| formula | case | functional | remark | result |
|---|---|---|---|---|
| gaseous CoCl2(NH2)⁺ | sextet, cation of: amidodichlorocobalt | ωB97M-V//ωB97X-D3(BJ) | the doublet is spin-contaminated, so the true gap may differ much | electronic energy of the doublet relative to the sextet 0.32 eV |
| gaseous Cr(PF3)3⁻ | sextet, anion of: tris(trifluorophosphine)chromium | r2SCAN-D4//ωB97X-D3(BJ) | a ground state's spin is unsure | electronic energy of the doublet relative to the sextet -0.10 eV; electronic energy of the quartet relative to the sextet 0.14 eV |
| gaseous OsI2⁺ | sextet, cation of: osmium diiodide | r2SCAN-D4//ωB97X-D3(BJ) | the doublet is spin-contaminated, so the true gap may differ much | electronic energy of the doublet relative to the sextet 0.64 eV |
| gaseous WCp(CO) | name: carbonyl(cyclopentadienyl)tungsten | PBE0-D3(BJ)//ωB97X-D3(BJ) | a ground state's spin is unsure | electronic energy of the doublet relative to the sextet 0.08 eV; electronic energy of the quartet relative to the sextet 0.31 eV |